Crystal  Theory  Height of Mg above the clean surface's top atoms [Å]  Displacement of Mg from the lattice site [Å]  Distance from Mg to the nearest W [Å]  Bader charge of Mg [e]  Largest displacement of a host atom [Å]
Mg_W in W(110) (site depth 4.4 Å)  rev-vdW-DF2  -4.43  0.01  2.78  1.49  0.04